Computed values

* amorphous InGaZnO_x (In/Ga/Zn molar ratio 1/2/1), O atom (neighbours Ga at 1.85 Å (which has 4 O), Zn at 1.92 Å (4 O), In at 2.06 Å (4 O); 3.03 Å from the defect) at an O vacancy (charge 0; the missing O was bonded to 1 In, 1 Ga and 1 Zn; nearest metals Ga at 1.7 Å, Zn at 1.7 Å, In at 2.9 Å, Ga at 3.1 Å and Ga at 3.2 Å): DFT-r2SCAN (remark: not checked against measurements; a learned potential made the glass; includes a lasting rearrangement of the glass; with the core hole its sign may differ) initial-state O 1s binding-energy shift (relative to its element's mean in the defect-free film) 0.61 eV, initial-state O 1s binding-energy shift (relative to the same atom without the defect) 0.37 eV
* amorphous indium-gallium oxide (1:1 In:Ga), O atom (bonded to 3 Ga; 3.98 Å from the defect) at interstitial H (charge -1; as H on metal; nearest metals Ga at 1.5 Å, Ga at 1.7 Å, Ga at 2.9 Å, In at 3.0 Å and In at 3.3 Å): DFT-r2SCAN (remark: not checked against measurements; a learned potential made the glass; usually not the lowest form at this charge; without the cell's charged background, about 0.2 eV higher per unit of positive charge; with the core hole its sign may differ) initial-state O 1s binding-energy shift (relative to its element's mean in the defect-free film) 0.29 eV, initial-state O 1s binding-energy shift (relative to the same atom without the defect) -0.15 eV
* amorphous gallium-zinc oxide (1:5 Ga:Zn), O atom (bonded to 1 Ga and 3 Zn; 3.87 Å from the defect) at an O vacancy with one H 2.6 Å away (charge -1; as H on metal; the missing O was bonded to 1 Ga and 2 Zn; the metals nearest to the vacant site are Zn at 1.4 Å, Zn at 1.5 Å, Zn at 1.8 Å, Ga at 2.5 Å and Zn at 2.9 Å): DFT-r2SCAN (remark: not checked against measurements; a learned potential made the glass; it may ionize in a larger cell; metals trap two of the electrons, and in HSE06 such forms are almost never as stable as charge +1; without the cell's charged background, about 0.2 eV higher per unit of positive charge; with the core hole its sign may differ) initial-state O 1s binding-energy shift (relative to its element's mean in the defect-free film) -0.09 eV, initial-state O 1s binding-energy shift (relative to the same atom without the defect) -0.23 eV
* amorphous In-Zn oxide (In:Zn = 1:2), O atom (bonded to 2 In and 2 Zn; 3.78 Å from the defect) at interstitial H (charge -1; as a hydroxyl; nearest metals Zn at 2.2 Å, In at 2.5 Å, Zn at 2.5 Å, Zn at 2.6 Å and Zn at 2.7 Å): DFT-r2SCAN (remark: not checked against measurements; a learned potential made the glass; it may ionize in a larger cell; metals trap two of the electrons, and in HSE06 such forms are almost never as stable as charge +1; includes a lasting rearrangement of the glass; without the cell's charged background, about 0.2 eV higher per unit of positive charge; with the core hole its sign may differ) initial-state O 1s binding-energy shift (relative to its element's mean in the defect-free film) -0.34 eV, initial-state O 1s binding-energy shift (relative to the same atom without the defect) -0.32 eV
* amorphous indium-gallium oxide (2:1 In:Ga), O atom (bonded to 3 In and 1 Ga; 3.04 Å from the defect) at interstitial H (charge -1; as H on metal; nearest metals In at 1.8 Å, In at 2.0 Å, In at 3.0 Å, In at 3.4 Å and Ga at 3.5 Å): DFT-r2SCAN (remark: not checked against measurements; a learned potential made the glass; usually not the lowest form at this charge; includes a lasting rearrangement of the glass; without the cell's charged background, about 0.2 eV higher per unit of positive charge; with the core hole its sign may differ) initial-state O 1s binding-energy shift (relative to its element's mean in the defect-free film) 0.17 eV, initial-state O 1s binding-energy shift (relative to the same atom without the defect) -0.13 eV
* amorphous form of In2O3, O atom (bonded to 3 In; 1.61 Å from the defect) at interstitial H (charge +1; as a hydroxyl; nearest metals In at 2.5 Å, In at 2.6 Å, In at 2.7 Å, In at 2.8 Å and In at 2.9 Å): DFT-r2SCAN (remark: not checked against measurements; a learned potential made the glass; without the cell's charged background, about 0.2 eV higher per unit of positive charge; with the core hole its sign may differ) initial-state O 1s binding-energy shift (relative to its element's mean in the defect-free film) 0.22 eV, initial-state O 1s binding-energy shift (relative to the same atom without the defect) 0.48 eV
* amorphous InGaZnO4 of low density (4.75 g/cm³), O atom (bonded to 2 In and 1 Zn; 3.00 Å from the defect) at two interstitial H from a split H2 (charge 0; as one H on metal and a hydroxyl; the metals nearest to either H are In at 1.7 Å, Zn at 2.4 Å, Zn at 2.4 Å, In at 2.8 Å and Zn at 3.4 Å): DFT-r2SCAN (remark: not checked against measurements; a learned potential made the glass; the structure isn't a minimum in HSE06; with the core hole its sign may differ) initial-state O 1s binding-energy shift (relative to its element's mean in the defect-free film) -0.09 eV, initial-state O 1s binding-energy shift (relative to the same atom without the defect) 0.42 eV
* amorphous In-Ga-Zn oxide (In:Ga:Zn = 2:1:3), O atom (bonded to 3 In; 3.64 Å from the defect) at interstitial H (charge -1; as a hydroxyl; nearest metals Ga at 2.3 Å, In at 2.7 Å, Zn at 2.7 Å, In at 2.9 Å and In at 3.0 Å): DFT-r2SCAN (remark: not checked against measurements; a learned potential made the glass; the structure isn't a minimum in HSE06; it may ionize in a larger cell; metals trap two of the electrons, and in HSE06 such forms are almost never as stable as charge +1; without the cell's charged background, about 0.2 eV higher per unit of positive charge; with the core hole its sign may differ) initial-state O 1s binding-energy shift (relative to its element's mean in the defect-free film) -0.33 eV, initial-state O 1s binding-energy shift (relative to the same atom without the defect) 0.07 eV
* amorphous indium-gallium oxide (1:5 In:Ga), O atom (bonded to 1 In and 2 Ga; 3.64 Å from the defect) at interstitial H (charge -1; as H on metal; nearest metals Ga at 1.6 Å, Ga at 2.9 Å, In at 3.4 Å, In at 3.4 Å and Ga at 3.5 Å): DFT-r2SCAN (remark: not checked against measurements; a learned potential made the glass; usually not the lowest form at this charge; without the cell's charged background, about 0.2 eV higher per unit of positive charge; with the core hole its sign may differ) initial-state O 1s binding-energy shift (relative to its element's mean in the defect-free film) 0.25 eV, initial-state O 1s binding-energy shift (relative to the same atom without the defect) 0.05 eV
* amorphous Ga-Zn oxide (Ga:Zn = 2:1), O atom (bonded to 2 Ga and 1 Zn; to 2 Ga without the defect; 3.67 Å from the defect) at an O vacancy with one H 3.6 Å away (charge -1; as H on metal; the missing O was bonded to 2 Ga and 1 Zn; the metals nearest to the vacant site are Ga at 1.5 Å, Ga at 1.6 Å, Zn at 2.1 Å, Ga at 3.2 Å and Ga at 3.2 Å): DFT-r2SCAN (remark: not checked against measurements; a learned potential made the glass; metals trap two of the electrons; includes a lasting rearrangement of the glass; without the cell's charged background, about 0.2 eV higher per unit of positive charge; with the core hole its sign may differ) initial-state O 1s binding-energy shift (relative to its element's mean in the defect-free film) -0.50 eV, initial-state O 1s binding-energy shift (relative to the same atom without the defect) -0.52 eV
* amorphous InGaZnO_x (In/Ga/Zn molar ratio 1/3/6), O atom (bonded to 1 In, 1 Ga and 1 Zn; 2.54 Å from the defect) at interstitial H (charge -1; as H on metal; nearest metals Zn at 1.6 Å, In at 2.2 Å, Zn at 2.6 Å, Ga at 2.7 Å and Ga at 3.1 Å): DFT-r2SCAN (remark: not checked against measurements; a learned potential made the glass; usually not the lowest form at this charge; includes a lasting rearrangement of the glass; without the cell's charged background, about 0.2 eV higher per unit of positive charge; with the core hole its sign may differ) initial-state O 1s binding-energy shift (relative to its element's mean in the defect-free film) -0.15 eV, initial-state O 1s binding-energy shift (relative to the same atom without the defect) -0.10 eV
* amorphous indium-gallium oxide (1:2 In:Ga), O atom (neighbours Ga at 1.87 Å (which has 4 O), Ga at 1.88 Å (4 O), Ga at 1.91 Å (4 O)), pristine structure from quench run 5: DFT-r2SCAN (remark: not checked against measurements; a learned potential made the glass) initial-state O 1s binding-energy shift (relative to its element's mean in the defect-free film) 0.37 eV